hydroxylated monoclinic HfO₂(1̄11) with 2.3 terminal and 2.3 bridging OH/nm², reaction O-H* + HfCl4 → O-HfCl3* + HCl (first ligand exchange), 1.31 nm² cell
functional: r2SCAN+rVV10
d(Hf-O) of the new bond, product: 2.00 Å